First-principles data

| Formula | Space group | Case | Theory | Remark | Result |
|---|---|---|---|---|---|
| NbW3Mo2 (110) | Imma, No. 74 | 6.1 Å film | HISS | - | near-Fermi-level density of states (DOS, window half-width ≈ 0.2 eV) 0.616 states/eV per atom |
| RuRh3Al8 | Immm, No. 71 | - | r²SCAN | - | near-Fermi-level density of states (DOS, window half-width ≈ 0.4 eV) 0.353 states/eV per atom |
| Ge2Si | P2/m, No. 10 | - | vdW-DF3-opt2 | doubtful: it includes the strain energy of another functional's geometry | formation energy 0.02 eV atom⁻¹ |
| Ca2AgGa6Sn | P-4m2 | neutral Ga interstitial, 30-atom cell | PBEsol | - | near-Fermi-level density of states (DOS, window half-width ≈ 0.4 eV) 0.348 states/eV per atom |